First-principles data

H on As's site in luzonite Ga3AlAs4 (P-43m) (an ordered alloy) was studied in r2SCAN, where its shortest H–Al separation, defect charge +2 equals 1.62 Å, its Δr(H) from the lattice site, q = +2 equals 0.69 Å, its shortest H–Ga separation, defect charge 0 equals 1.84 Å, its Δr(H) from the lattice site, q = 0 equals 1.27 Å, its shortest H–Ga separation, defect charge -2 equals 1.58 Å and its Δr(H) from the lattice site, q = -2 equals 1.16 Å.